{"compound": "Nb2C", "space_group": "P-3m1", "method": "LDA", "density of states N(E) averaged over approximately EF ± 0.4 eV [states/eV per atom]": 0.556}
{"compound": "TiV2Ir(110)", "space_group": "Ama2, No. 40", "system": "film 5.9 angstroms in thickness", "method": "GGA-PBEsol", "density of states N(E) averaged over approximately EF ± 0.2 eV [states/eV per atom]": 1.343}
{"compound": "LaIrAl2", "space_group": "Cmcm", "system": "(001) surface, 11.0 Å film", "method": "r²SCAN", "⟨dNN⟩ [Å]": 2.604, "film thickness t from the outermost nuclear positions [Å]": 9.770, "shortest interatomic distance [Å]": 2.458}
{"compound": "Mg3Nb6O11", "space_group": "P-3m1, No. 164", "system": "substitutional Er on the Nb site, 1/12 substitution", "method": "SevenNet-l3i5 (machine-learned potential)", "ΔE_sub [eV]": -1.13}
{"compound": "perovskite CaRuO3(001)", "system": "film 5.3 angstroms in thickness", "method": "GGA-PBEsol", "remark": "doubtful: the result may have an error that comes from the set-up or the analysis", "highest spin moment of any atom [μ_B]": 0.826}
{"compound": "BeZn3Te4", "space_group": "P3m1", "system": "Ag substituting for Be, 1 in 4", "method": "SevenNet-0 (machine-learned potential)", "ΔE_sub [eV]": 0.43}
{"compound": "Ti8In", "space_group": "I4/mmm", "system": "(100) surface, 13.3 Å film", "method": "r²SCAN", "work function Φ [eV]": 3.22}
{"compound": "Sr2Cu3S5", "space_group": "Immm, No. 71", "method": "GGA-PBEsol", "density of states N(E) averaged over approximately EF ± 0.4 eV [states/eV per atom]": 0.404}
{"compound": "Cd3SeTe2", "space_group": "Cc", "system": "I substituting for Se, 1 in 6", "method": "HSE06", "remark": "doubtful", "ΔE_sub [eV]": 1.40}
{"compound": "AgGa7", "space_group": "Fm-3m, No. 225", "system": "neutral Ga self-interstitial, Ag-rich case, periodic cell with 32 atoms", "method": "LDA", "remark": "doubtful: it includes the strain energy of another functional's geometry", "E_f [eV]": 0.28}
{"compound": "Ba2HfS2Se2(100)", "space_group": "I4/mmm, No. 139", "system": "film 7.4 angstroms in thickness", "method": "r²SCAN", "surface formation energy [J/m2]": 0.62}
{"compound": "Sn7GeO8", "space_group": "P4mm, No. 99", "system": "substitutional Al on the Sn site (site 3 of 5), 1/14 substitution", "method": "HSE06", "calculated maximum gap around the Fermi energy [eV]": 0.838, "calculated gap between the highest occupied and lowest unoccupied levels [eV]": 0.000}
{"compound": "Fe2Pd3Pt3", "space_group": "Fmmm, No. 69", "method": "GGA-PBEsol", "remark": "not the ground state", "magnetic moment [Bohr magnetons per atom]": 1.07}
{"compound": "Mg2MnCl6", "space_group": "C2/m", "system": "sheet, 1 layer", "method": "HSE06", "magnetic moment [Bohr magnetons per atom]": 0.56}
{"compound": "Co2Se3(0001)", "space_group": "R-3c, No. 167", "system": "film 7.7 angstroms in thickness", "method": "SevenNet-0 (machine-learned potential)", "surface formation energy [J/m2]": 0.24}
{"compound": "tetragonal In2S3", "system": "substitutional Sb on the S site (site 1 of 3), 1/24 substitution", "method": "GGA-PBEsol", "ΔE_sub [eV]": 2.55}